First-principles data

We ran PBEsol+DMFT on Fe$_3$Pt$_3$Sb$_2$As [P-6] (fixed Fe$_3$Ni$_3$Sb$_2$As cell) and found that its largest local d moment surviving at long times in the paramagnet is 1.923 μ_B and its maximum short-time (τ = 0) d-shell moment is 2.354 μ_B.
We ran DFT-PBEsol on ScTiIr$_2$ [Cmmm] and found that its enthalpy of formation is -0.89 eV atom⁻¹.
When CdAl2SeTe3 [P1] is calculated with DFT (LDA), the hole effective mass (harmonic mean over directions) is 0.312 mₑ.
We ran hybrid DFT (HSE06) on HgBe$_3$S$_2$Se$_2$ [Pmm2] and found that its calculated VBM–CBM gap is 2.41 eV.
When NbGe$_2$ [I4/mmm] (fixed VGe$_2$ cell) is calculated with DFT (r2SCAN), the mean nearest-neighbour distance is 2.675 Å and the average distance from the Nb site to its 10 nearest neighbors is 2.686 Å.
When La2CoNiO6 [R-3] (+3.6% shear strain between [11-20] and [1-100]) is calculated with DFT (r2SCAN), the largest single-site spin moment (m$_{max}$) is 1.470 μ_B, the strain energy E$_s$ is 3.309 meV/atom and the shearing stress is 2.633 GPa.
We ran hybrid DFT (HSE06) on Ca$_2$Pd$_3$Si [R-3m] ((11-20) in-plane biaxial strain of +1%) and found that its mean density of states in a window of roughly ±0.2 eV centred on E$_F$ is 0.189 states/eV per atom, its strain energy E$_s$ is 2.113 meV/atom and its mean in-plane stress (negative in compression) is 1.857 GPa.
We ran r2SCAN-L on MgZr$_2$In [Fm-3m] and found that its mean atomic volume is 21.8 Å3/atom.
When Mg3AlGaSe6 [R3m] is calculated with DFT-PBEsol (remark: without LO-TO splitting), the maximum zone-center phonon frequency (no LO-TO splitting) is 354 cm^-1.
When KAgC$_2$ [P4/mmm] is calculated with hybrid DFT (HSE06), the calculated minimum vertical band gap is 3.637 eV.
When BaSe$_2$O$_6$ [R3] is calculated with r2SCAN+D3(BJ) (remark: doubtful), the hole effective mass (harmonic mean over directions) is 2.185 mₑ.
When W$_2$S [P4/nmm] is calculated with r2SCAN+rVV10, the mean density of states in a window of roughly ±0.2 eV centred on E$_F$ is 0.532 states/eV per atom.
When MnGe$_4$SSe$_4$ [R3m] is calculated with hybrid DFT (HSE06) (remark: not the ground state), the mean atomic volume is 22.2 Å3/atom.
When ZrCuSi [P-6m2] is calculated with DFT (r2SCAN), the mean atomic volume is 15.9 Å3/atom.
When SrMg$_2$H$_6$ [P4/mmm] is calculated with MS2 (remark: doubtful), the m$_e$* is 0.49 mₑ.
We ran GW (G₀W₀@PBEsol) on L12 TaAl$_3$ and found that its mean density of states in a window of roughly ±0.2 eV centred on E$_F$ is 0.519 states/eV per atom and its mean carrier speed at the Fermi energy is 5.983 10⁵ m/s.
When Hg3ZnSe2Te2 [Amm2] is calculated with DFT (r2SCAN), the calculated VBM–CBM gap is 0.00 eV.
When Hf3S2Se3Te [Cm] is calculated with rVV10 (remark: doubtful: the gap is so narrow that the bands may be crossed or inverted), the calculated VBM–CBM gap is 0.14 eV.
When Sn$_3$Se$_4$Te$_2$ [P3m1] is calculated with r2SCAN+D3(BJ), the enthalpy of formation is -0.31 eV atom⁻¹.
When Sc$_4$ZrRh [P4/mmm] is calculated with TM, the enthalpy of formation is -0.27 eV atom⁻¹.
When RbGaO$_2$ [I-42d] is calculated with DFT-PBEsol, the m$_e$* is 0.35 mₑ.
When InGa$_5$B$_2$Sb$_8$ [R3m] is calculated with MACE-MPA-0+D3(BJ) (machine-learned potential) (remark: without LO-TO splitting), the maximum zone-center phonon frequency (no LO-TO splitting) is 486 cm^-1.
When MoPt3Cu2 [P4/mmm] is calculated with DFT-PBEsol, the mean density of states in a window of roughly ±0.2 eV centred on E$_F$ is 0.594 states/eV per atom, the G$_{Hill}$ is 104.6 GPa, the aggregate Young's modulus Y (VRH) is 274.5 GPa, the stiffness matrix element C11 is 419.8 GPa, the stiffness matrix element C12 is 135.3 GPa and the stiffness matrix element C13 is 199.0 GPa.
We ran DFT (LDA) on Sr$_3$Ta$_2$O$_8$ [R-3m] and found that its m$_e$* is 0.42 mₑ.